DFT results

Ba$_2$SrIn$_3$Si$_3$H$_3$ (R3, #146) was studied in r2SCAN meta-GGA, where its cell volume per atom equals 22.8 Å³/atom.

Within r2SCAN+D3(BJ), In4TeSe2S (P3m1) is found to have a CBM effective mass of 0.12 m_0.

potassium hexaiodotellurate(IV) (R-3, #148) was studied in DFT-LDA, where its cell volume per atom equals 38.7 Å³/atom.

Within r2SCAN meta-GGA, Ba$_2$GaSbO$_6$ (Fm-3m, #225) is found to have a theoretical VBM–CBM gap of 1.06 eV.